According to r2SCAN+rVV10, monoclinic Sn₃PtS₆Se₂ (C2/m) (remark: doubtful) has a direction-averaged hole mass m_h (harmonic mean) of 0.846 m_e.
At the r²SCAN level, NbMo2Pt2Al4 (C222) (at 4 GPa) shows an average volume per atom of 15.2 Å³ per atom.
At the optB86b-vdW level, cubic Pt₇Pd (Fm-3m) (at 12 GPa) shows an average volume per atom of 14.7 Å³ per atom.
According to GGA-PBEsol, tetragonal TiCo₃ (I4/mmm) has a density of states within about 0.2 eV of the Fermi energy of 1.277 states/eV per atom, a Fermi-surface average of v_F of 2.112 10⁵ m/s, a spin polarisation in the vicinity of the Fermi level of -58.78 %, a G_VRH of 80.38 GPa, a Young's modulus E in the Hill approximation of 213.7 GPa and an elastic stiffness coefficient c11 of 267.4 GPa.
When unstrained MnAl3 (phase not stated) is measured, the density is 3.896 g/cm³ (X-ray). At the GGA-PBEsol level, tetragonal MnAl₃ (P4₂/mnm) (+0.8% biaxial strain in the (001) plane) shows an a-axis length of 6.248 Å, a lattice constant c of 6.542 Å, a ρ of 3.534 g cm⁻³, an avg. NN distance r_NN of 2.415 Å, a minimum distance from Mn to its nearest neighbors of 2.413 Å and a d_max from Mn to its first coordination shell of 2.485 Å.
According to HLE16, triclinic C₂₈H₂₄N₂O₄S₄ (P-1) has an effective mass of electrons of 2.79 m_e.
According to r²SCAN, Pb2MgSSe2 (I4mm) has a direction-averaged hole mass m_h (harmonic mean) of 0.408 m_e.
At the LDA level, HfMn2As2 (I4/mmm) (+1% biaxial strain in the (110) plane) shows an average volume per atom of 14.4 Å³ per atom.